Computed values

| formula | space group | system | method | remark | result |
|---|---|---|---|---|---|
| cyclo[CH₂CH₂CH₂CH₂CH₂CH]_ads → cyclo[CH₂CH₂CH₂CH₂CHCH]_ads + H_ads at the Al/Ru-terminated RuAl(110) surface | - | - | RPBE//rev-vdW-DF2 | - | activation energy from the adsorbed reactant 0.09 eV |
| SiCl₄(ads) → SiCl₃(ads) + Cl(ads) on WSi₂(112) (tetragonal, Si termination, Br precoverage 6.4 nm⁻²) | - | 1.24 nm² cell | rev-vdW-DF2 | this method missed its lab check on clean surfaces' barriers; the layer has a lower arrangement that the search missed; the surface itself rearranges; counts from the reactant's rearranged layer; the top may be too high, as its layer is in a higher form than the reactant's | E_a,app (from the gas-phase reactant) 1.53 eV |
| Si on Hf's site near the interface of HfO2 on Si(001) | - | 6.2 Å into the amorphous HfO2 from interface 1, the upper (001) face of Si against HfO2, at a site bonded to 6 O, Fermi level at the VBM of Si, against Si and hcp Hf | HISS | one site in one model; not converged with the cell's size; a hybrid's energy for a metal is a doubtful reference; not checked against measurements | defect formation energy in charge state 0 1.65 eV |
| adsorbed CHC(CH)N on Co/Si-terminated CoSi₂(110) | - | - | r²SCAN+rVV10//rev-vdW-DF2 | the same calculation in rev-vdW-DF2 missed its lab check | E_f [CH₄(g)/NH₃(g)/H₂(g) reference] 3.37 eV |
| low quartz (SiO₂) | - | Hf_Si-S_O associate, charge +1, spin 1/2, about C1 symmetry, nucleus: Hf with 5 O at 1.89 to 2.54 Å and 1 S at 2.74 Å, part of the defect, 2.74 Å from the atom with the most spin | DD-PBE0 on HSE06 geometries | - | net spin within the atom's Voronoi cell -0.011 electrons |
| reaction Cu(acac)* → Cu(CH3C(O)CHC(CH2)O)* + H* on Al/Cu-terminated η2-CuAl(001) (axes b < c < a) | - | acac: acetylacetonate | harmonic transition-state theory on optB88-vdW//rev-vdW-DF2 | the same calculation in rev-vdW-DF2 missed its lab check on barriers | log10 of the forward rate coefficient in s⁻¹ at 200 °C 3.5; log10 of the forward rate coefficient in s⁻¹ at 300 °C 5.2; log10 of the forward rate coefficient in s⁻¹ at 400 °C 6.4; log₁₀(k_−1/s⁻¹), reverse step, per site with θ = 1 for each reacting adsorbate, T = 300 °C 1.8 |
| crystalline Si₃Ge (P-4m2) with 7.5×10²⁰ cm⁻³ of Mn impurities at 6.25% Ge-site occupancy | - | ordered alloy, periodic array of neutral dopants, at the undoped r2SCAN lattice, no spin-orbit coupling | TASK on r²SCAN geometries | not checked against measurements; its carriers are neither clearly free nor bound | spin-down (minority) shift on doping of the lowest branch of the split conduction band edge 0.013 eV; share of the minority-spin CBM spectral weight carried by the lowest split level 73 %; ΔE_CBM (doped − undoped, 2nd-lowest sublevel, minority spin) 0.372 eV; CBM spectral weight in the second lowest of its split levels (minority spin) 18 % |
| c-BN | - | C_B-Si_B associate, charge +1, spin 1/2, about Cs symmetry, nucleus: B with 4 N at 1.55 to 1.60 Å, 2.57 Å from the atom with the most spin, mean of 2 alike | HSE06 | this charge is never the stable one; in a test radical the isotropic part was over 25% off the all-electron value | isotropic hyperfine parameter a for ¹¹B 4.79 MHz; dipolar hyperfine coupling T of ¹¹B (A∥ = a_iso + 2T) 1.22 MHz |
| cubic Al1 Os1 | Pm3̄m, No. 221 | free-standing 0.42 nm thick (110) film, 2 atomic layers, 300 K, current along [001] | r²SCAN | not checked against measurements | width-normalised ballistic conductance for a chemical potential shift of -0.2 eV 8.62 G₀/nm; width-normalised ballistic conductance for a chemical potential shift of -0.1 eV 8.35 G₀/nm; width-normalised ballistic conductance for a chemical potential shift of +0.1 eV 8.10 G₀/nm; width-normalised ballistic conductance for a chemical potential shift of +0.2 eV 7.61 G₀/nm |
| amorphous Ga-Zn mixed oxide with a molar Ga-to-Zn ratio of 1:2 | - | O atom (neighbours Zn at 1.86 Å (which has 2 O), Zn at 1.90 Å (4 O), Zn at 2.05 Å (4 O), Zn at 2.10 Å (4 O); 2.67 Å from the defect) at an O vacancy (charge 0; the missing O was bonded to 1 Ga and 3 Zn; nearest metals Zn at 1.4 Å, Ga at 1.7 Å, Zn at 2.5 Å, Zn at 2.7 Å and Zn at 2.8 Å) | LAK with a full core hole on r²SCAN geometries | such values missed their lab check; a learned potential made the glass | O K-edge XAS onset shift vs. the same atom in the defect-free structure -0.05 eV; O K-edge XAS spectral centroid relative to that of the same atom in the absence of the defect -0.15 eV |
| amorphous Ga-Zn mixed oxide with a molar Ga-to-Zn ratio of 1:1 | - | O atom (of a hydroxyl; neighbours Ga at 1.88 Å (which has 5 O), Zn at 2.02 Å (4 O); H at 0.994 Å; 0.99 Å from the defect) at interstitial H (charge +1; as a hydroxyl; nearest metals Zn at 2.2 Å, Ga at 2.3 Å, Zn at 2.4 Å, Zn at 2.6 Å and Ga at 2.6 Å) | HSE06 ΔSCF on r²SCAN geometries | a learned potential made the glass; without the cell's charged background, about 0.2 eV higher per unit of positive charge | O 1s core-level binding energy shift relative to the O average in the defect-free film 0.78 eV |
| CH3OH adsorbed on Ru(10-15) precovered with 2.4 Me-amd per nm² | - | 1.69 nm² cell, Me-amd: N,N'-dimethylacetamidinate | rev-vdW-DF2 | - | nearest surface Ru distance from adsorbate O 2.33 Å; max. C-H bond length (adsorbate) 1.11 Å; C-O bond length of the adsorbed species 1.44 Å; O-H bond length of the adsorbed species 0.99 Å |
| 3C-SiC | - | point defect Fe_Si, net spin 2 μB at charge +2 and 1 μB at charge +1 | HISS | the spin is unsure; such barriers missed their lab check, and real ones can be far lower | classical hole capture barrier at charge +1 from the configuration coordinate diagram 0.00 eV; hole capture barrier from Marcus theory (initial charge state +1) 0.00 eV |
| solid Eu(C2H12B2N)3(thf) (C2H12B2N has SMILES [BH3-][N+]([BH3-])(C)C) | - | molecular crystal, space group Pca21, 8 formula units per primitive cell, an ordered model of a disordered crystal | r²SCAN+rVV10//rev-vdW-DF2 | the same calculation in rev-vdW-DF2 missed its lab check on differences between like compounds | electronic energy change on sublimation (no vibrational terms) 134.6 kJ/mol; latent heat of sublimation at 298 K, estimated by subtracting 2RT from the static energy 129.7 kJ/mol |
| Nb_5 on single-layer WS₂ | - | unreacted with the surface | r²SCAN+rVV10 | this method missed its lab check; the flat form isn't level | E(heaped or upright) − E(flat-lying) -1.63 eV |
| α-GaN | - | Mn_Ga-Beᵢ associate, charge +1, spin 5/2, about Cs symmetry, nucleus: N with 1 Be at 1.66 Å, 3 Ga at 1.98 to 2.06 Å and 1 Mn at 2.18 Å, 2.18 Å from the atom with the most spin, mean of 2 alike | HSE06 | - | atomic p spin population ρ_p (PAW sphere) 0.025 electrons |
| TiB₂/o-ZrO₂/TiB₂ stack in short circuit ((001)-oriented Pca2_1 film, Ti-terminated (0001) electrodes) | - | 8 cation planes thick, AlB2-type TiB2 strained to fit the film, abrupt single-domain model, polarization counted from cubic fluorite | r²SCAN+rVV10 | this method missed its lab check; includes any change in the interface's bonding | electron barrier change ΔΦ_n upon polarization switching (away from the electrode minus toward it) 0.37 eV; screening length λ_eff 0.033 Å |
| bare nickel (111) facet | - | etch step HF(g) → F (on 3 Ni) + H (on 3 Ni) (HF breaking its H-F bond), 0.83 nm² cell | r²SCAN+rVV10 | not checked against measurements | adsorption energy of the reactant in the initial state, negative when bound -0.26 eV; ΔE_rxn (separated reactants → product) -1.19 eV |
| aqueous cleavage of the Ge-O bond of Ge(GeH3)2(OH)-OGeH3 (a cluster model of germanium's native oxide) by acid hydrolysis with H3O⁺ | - | 3 further explicit waters, etchant at 1 mol/L, associative path | r²SCAN-D4/SMD//B3LYP-D4 | this method missed its lab check | free energy of the pre-reaction complex with respect to the isolated reactants at 25 °C 13.5 kJ/mol; activation free energy from the separated reactants to the first transition state (Ge–O bond formation) at 25 °C 35.6 kJ/mol; ΔG(INT) vs. separated reactants (adduct, 25 °C) 32.8 kJ/mol; relative Gibbs energy of TS2 (Ge-O cleavage and H transfer, 25 °C, separated reactants = 0) 30.9 kJ/mol; G(product complex) − G(separated reactants) at 25 °C 19.1 kJ/mol |
| amorphous In-Zn mixed oxide with a molar In-to-Zn ratio of 1:3 | - | O atom (neighbours Zn at 1.95 Å (which has 4 O), Zn at 2.05 Å (5 O), In at 2.14 Å (4 O), In at 2.27 Å (6 O); 1.93 Å from the defect) at an O vacancy (charge +2; the missing O was bonded to 1 In and 3 Zn; nearest metals Zn at 2.3 Å, In at 2.3 Å, Zn at 2.6 Å, Zn at 2.7 Å and Zn at 2.7 Å) | LAK ΔSCF on r²SCAN geometries | not checked against measurements; a learned potential made the glass; without the cell's charged background, about 0.2 eV higher per unit of positive charge | O 1s core-level binding energy shift relative to the O average in the defect-free film 0.37 eV |
| β-Si₃N₄(0001) with OH and NH coverages of 6.0 and 6.0 nm⁻² | - | etch step (*N)2SiF2 + HCl(g) → (*N)SiClF2 + *NH (HCl breaking the Si-N back bond; once the site has reacted with 1 HF; the site also has a dative bond to *NH2), 1.50 nm² cell | rev-vdW-DF2//r²SCAN+rVV10 | not checked against measurements; a proton is already shared or passed in the adsorbed state; other bonds change too; the surface is metastable, as it has a lower form | energy of adsorption before reaction (negative = favourable) -0.56 eV |
| pristine monoclinic HfO₂(1̄11) slab after adding 10.7 HCl per nm² as adsorbate | - | removal of one surface atom as HfCl4(g), 1.31 nm² cell | rev-vdW-DF2//r²SCAN+rVV10 | not checked against measurements; a rebuilt layer, which a real surface needn't reach; an upper bound | ΔE_removal at the most favorable site found, with any ligands drawn from the surface 1.29 eV |
| CoH(PF₃)₄ + O₃ reaction CoH(PF₃)₄(g) + 4/3 O₃(g) → Co(s) + 4 POF₃(g) + 1/2 H₂(g) | - | - | RPBE//rev-vdW-DF2 | this method missed its lab check, putting depositions too far uphill | reaction energy without zero-point or thermal corrections -10.83 eV; ΔG at 200 °C with each gas at 1 bar -12.17 eV; ΔG at 300 °C with each gas at 1 bar -12.44 eV; ΔG at 400 °C with each gas at 1 bar -12.70 eV |
| the aqueous cleavage of the Si-N bond of Si(NH2)3-NH2 (a cluster model of silicon nitride) by F⁻ | - | no further explicit waters, etchant at 1 mol/L, associative path | LC-ωPBE-D3(BJ)/SMD//B3LYP-D4 | this method missed its lab check; with so few waters the barrier may be far off; ωB97M-V's Si-N barriers are far below those from measured etch rates | ΔG‡ at 25 °C (maximum rise in G from the reactants or any prior minimum) 126.3 kJ/mol; lg(k/s⁻¹) per bond from Eyring theory at 25 °C and c(etchant) = 1 mol/L -9.3 |
| diamond cubic Si | Fd3̄m, No. 227 | Sn_Si-Te_Si associate, charge +1, spin 1/2, about C3v symmetry, nucleus: Te with 3 Si at 2.62 to 2.63 Å and 1 Sn at 2.83 Å, part of the defect, 2.62 Å from the atom with the most spin | PBEsol on HSE06 geometries | probably depends on the cell's size; the isotropic part lacks core polarization; in a test radical the isotropic part was over 25% off the all-electron value | isotropic ¹²⁵Te hyperfine coupling a -2507 MHz; anisotropic ¹²⁵Te hyperfine constant b (A∥ = a + 2b) -6.15 MHz |
| gaseous RhH(GeH3)(acac)(CO) | - | acac: acetylacetonate | ωB97X-D3(BJ) | - | electric dipole magnitude 2.75 D |
| CuAl2 | I4/mcm | V migration by the vacancy mechanism, on Al's site, paired with a vacancy of Al | RPBE on r²SCAN geometries | not checked against measurements | vacancy–solute binding energy, positive for attraction 0.58 eV |
| bare Pd(111) | - | C atom (bonded to H, 2 C and Ru; C-C 1.43 to 1.44 Å, C-Ru 2.17 Å; one of 3 alike) of intact adsorbed Ru(EtCp)2, coverage 0.95 per nm² | PBEsol ΔSCF on r²SCAN+rVV10 geometries | not checked against measurements; partly dissociated, with a bond stretched by over 18% | core-level C 1s binding-energy shift (relative to C bonded to H, 2 C and Ru in gaseous Ru(EtCp)2, a mean over 3 such atoms, after adding the adsorbate-free surface's work function) 0.00 eV |
| H-saturated Ge(100)-2×1 (two H per dimer, one on each Ge) | - | band of the rock of CH3 bonded to N (mixed with the N-C stretch of CH2 bonded to C and N; the higher in wavenumber of 2 such; 2 modes per cell) at the reacting site after the step Ge-H* + Hf(NEtMe)4 → Ge-Hf(NEtMe)3* + HNEtMe, 1.3 nm² cell | r²SCAN+rVV10 | the product may have lower forms | contribution of the assigned motion to the band 34 % |
| clean Ge(001)-2×1 | - | reaction Si2H6(g) → Si2H5* + H* (dissociative adsorption; Si2H5 goes to the P atom and H to the Ge atom) at the two atoms of one dimer (bare Ge and bare P), 2.56 nm² cell | r²SCAN+rVV10 | - | zero-point energy correction to the activation energy from the adsorbed state -0.04 eV; ΔZPE of the transition state relative to the separated reactants -0.02 eV; ZPE contribution to the adsorption energy of the precursor state before reaction 0.02 eV; ZPE(product) − ZPE(separated reactants) 0.03 eV |
| pristine tantalum (110) substrate | - | surface Ta atom (bonded to 10 Ta, and to O of the adsorbate; 0.1 Å above the adsorbate-free surface's top heavy atom; one of 4 alike) beside reacted H2O2 (split into 2 × OH (on Ta)), coverage 0.81 per nm² | PBEsol ΔSCF on r²SCAN+rVV10 geometries | other products may be lower | binding energy of the Ta 4f7/2 photoemission line (zero at the Fermi level, calibrated using one measured line) 22.14 eV; binding energy offset of the tantalum 4f7/2 photoemission peak from the substrate's own peak 0.57 eV |
| orthorhombic (Pca2_1) ZrO₂(001) ferroelectric capacitor with Mo(110) electrodes at zero bias | - | 8 cation planes thick, bcc Mo strained to fit the film, abrupt single-domain model, polarization counted from cubic fluorite, with 1/2 H added for each outermost cation at its top interface, polarized toward the top interface, at the interface that the polarization points toward | r²SCAN+rVV10 | not checked against measurements; the film reconstructed here | greatest out-of-plane protrusion of the film's O atoms past its interfacial cation layer 0.88 Å |